Calculated properties

crystal, space group, case, functional, remark, result
LaAuSn0.5Ge0.5, "P63mc, hexagonal", random substitutional alloy, r2SCAN, -, mean atomic volume 25.2 Å3/atom
CrScN2, "R-3m, rhombohedral", "(10-14) surface plane, outermost layer CrScN2, subsurface CrScN2, from the bulk band edges", r2SCAN, -, ionization potential 3.69 eV
AgAlSiSe4, I-4, Si vacancy, r2SCAN+rVV10 with HSE06 band edges, further charges may be stable, (-2/-1) CTL above the VBM 1.74 eV; (-2/-1) CTL below the CBM 1.20 eV; (-4/-3) CTL above the VBM 2.69 eV; (-4/-3) CTL below the CBM 0.25 eV
C10H8Br4CdN2, "P21/c, monoclinic", "(0 0 1) surface plane, outermost layer H, subsurface H, from the bulk band edges", HSE06, -, electron affinity χ 2.20 eV